DFT results

r²SCAN run on (100) SnZnCs₂Te₄ surface [I-42m], 13.5 Å thick finished: electron affinity = 3.85 eV
r2SCAN+rVV10 run on (010) laurionite-type SrHOI surface, 10.5 Å thick (remark: doubtful: it includes the strain energy of another functional's geometry) finished: surface energy = 0.59 J/m²
PBEsol+DMFT run on Cr₂TiTeS₅ [Cm] finished: theoretical band gap = 0.00 eV
r²SCAN run on Pt₃Mg₄ [R-3m] finished: density of states within about 0.4 eV of the Fermi level = 0.301 states/eV per atom
PET-OMat-S (machine-learned potential) run on WTa₆Ti [Pm-3], manganese incorporated on the titanium sublattice, 1/4 substitution finished: substitution energy = -0.03 eV
r2SCAN+D3(BJ)-ATM run on (001) Nb₃Ti₂N₅ surface [C2/m], 4.8 Å thick finished: surface energy = 2.39 J/m²
PBEsol+DMFT run on FeCo2Ga [P4/mmm], neutral Co-on-Fe antisite, 32-atom cell finished: largest lasting moment of a d shell in the paramagnet = 2.516 μB, largest instantaneous moment of a d shell = 2.738 μB
HSE03 run on Rh₃W [P6₃/mmc], indium incorporated on the rhodium sublattice, 1/18 substitution (remark: doubtful: the average over energy may be far from the value at the Fermi level itself, and can even change the other way) finished: density of states within about 0.4 eV of the Fermi level = 0.550 states/eV per atom